Computed values

Q: What does r2SCAN with HSE06 band edges give for a native Si interstitial (Si_{i}) in thortveitite-type In2Si2O7 (in the growth limit that most favours this defect)?
A: The formation energy with Fermi level at valence band top (charge +2) is -1.01 eV.

Task: estimate the r2SCAN with HSE06 band edges result for Mg at the Cu position (Mg_{Cu}) in NbCuO3 (space group P21/c) (in the growth limit that most favours this defect) (remark: further charges may be stable).
Answer: formation energy with Fermi level at valence band top (charge +1) -0.40 eV

Task: estimate the r2SCAN with HSE06 band edges result for Ho at the Y position (Ho_{Y}) in orthorhombic TiY2O5 (4c site at fractional coordinates (0.12, 0.25, 0.22), growth optimized for forming this defect).
Answer: formation energy with Fermi level at valence band top (charge 0) 0.00 eV

Q: What does r2SCAN+rVV10 with HSE06 band edges give for Mn at the Al position (Mn_{Al}) in chalcopyrite AlAgTe2 (in the growth limit that most favours this defect) (remark: further charges may be stable)?
A: The formation energy with Fermi level at valence band top (charge -1) is 1.03 eV.

Q: What does r2SCAN with HSE06 band edges give for Cl on F's site in α-KHF2 (space group I4/mcm) (in the growth that favours it most)?
A: The formation energy with Fermi level at valence band top (charge +1) is -1.04 eV and the formation energy with Fermi level at valence band top (charge 0) is 0.78 eV.

Q: What does r2SCAN with HSE06 band edges give for a Hf monovacancy (V_{Hf}) in Hf7Ca2O16 (space group R-3) (18f site at (0.0, 0.37, 0.89), most favorable growth conditions for the defect)?
A: The formation energy with Fermi level at valence band top (charge +4) is 4.11 eV and the formation energy with Fermi level at valence band top (charge +1) is 4.50 eV.

Task: estimate the r2SCAN with HSE06 band edges result for Cl at the O position (Cl_{O}) in WLu6O12 (space group R-3) (18f site at (0.03, 0.18, 0.89), most favorable growth conditions for the defect) (remark: further charges may be stable).
Answer: formation energy with Fermi level at valence band top (charge +1) -1.25 eV

Task: estimate the r2SCAN with HSE06 band edges result for N at the O position (N_{O}) in R-Nb2O5 (4i, frac. coords. 0.15 0 0.51, growth conditions minimizing the defect's E_form).
Answer: formation energy with Fermi level at valence band top (charge +3) -3.56 eV and formation energy with Fermi level at valence band top (charge +2) -1.51 eV